Computed values

Calculations on B substituting for C in GeSiCSn in P3m1 (25% B) with r2SCAN+rVV10 yield an electronic density of states near the Fermi level (within about 0.4 eV) of 0.114 states/eV per atom.
Calculations on a zinc dopant on an aluminum site in tetragonal RuCuAl4 in P4/mmm (6.25% Zn) with DFT (r2SCAN) yield an electronic density of states near the Fermi level (within about 0.4 eV) of 0.340 states/eV per atom.
Calculations on Co substituting for Ni (next to 3 Au, 1 Cu, 6 Ni and 4 Sn) in Ni4AuCuSn2 in R-3m (25% Co) with DFT (r2SCAN) yield an electronic density of states near the Fermi level (within about 0.4 eV) of 0.703 states/eV per atom.
With DFT (r2SCAN), we obtain for cubic AgPd3 in Pm-3m an electronic density of states near the Fermi level (within about 0.4 eV) of 0.907 states/eV per atom.
Calculations on orthorhombic HfWIr2O8 in Pmmm with DFT (LDA) yield an electronic density of states near the Fermi level (within about 0.4 eV) of 0.405 states/eV per atom.
Calculations on a neutral platinum antisite on the silver site in L11 PtAg (32-atom cell) with DFT (PBEsol) (remark: doubtful) yield an electronic density of states near the Fermi level (within about 0.4 eV) of 0.552 states/eV per atom.
With DFT (PBE), we obtain for cubic BaPbSO6 in F-43m (remark: doubtful: the average over energy may be far from the value at the Fermi level itself, and can even change the other way) an electronic density of states near the Fermi level (within about 0.4 eV) of 0.800 states/eV per atom.
With PBE+D3(BJ), we obtain for the neutral selenium vacancy in trigonal ZrSeTe in P3m1 (27-atom cell) an electronic density of states near the Fermi level (within about 0.4 eV) of 0.381 states/eV per atom.
Calculations on a gallium dopant on a gold site in trigonal Pd3Au2CuSn6 in P-3m1 (16.7% Ga) with DFT (PBE) yield an electronic density of states near the Fermi level (within about 0.4 eV) of 0.397 states/eV per atom.
Calculations on hexagonal Mg7Al in P-6m2 with revPBE yield an electronic density of states near the Fermi level (within about 0.4 eV) of 0.421 states/eV per atom.
With DFT (PBEsol), we obtain for a neutral Hf vacancy in ScHfSi in P63/mmc (36-atom cell) an electronic density of states near the Fermi level (within about 0.4 eV) of 0.852 states/eV per atom.
Calculations on hexagonal NbPbS2 in P63/mmc with DFT (PBE) (remark: doubtful) yield an electronic density of states near the Fermi level (within about 0.4 eV) of 0.342 states/eV per atom.
Calculations on the neutral nitrogen vacancy in B1 HfN (32-atom cell) with DFT (PBE) yield an electronic density of states near the Fermi level (within about 0.4 eV) of 0.306 states/eV per atom.
Calculations on orthorhombic Ba4BiAs in Cmcm with DFT (PBEsol) yield an electronic density of states near the Fermi level (within about 0.4 eV) of 0.620 states/eV per atom.
Calculations on a gallium dopant on a cadmium site in tetragonal Zn2CdSb2P4 in P-42m (1 in 4) with DFT (PBE) yield an electronic density of states near the Fermi level (within about 0.4 eV) of 0.237 states/eV per atom.
Calculations on HfZrTiN3 in P3m1 with PW91 yield an electronic density of states near the Fermi level (within about 0.4 eV) of 0.349 states/eV per atom.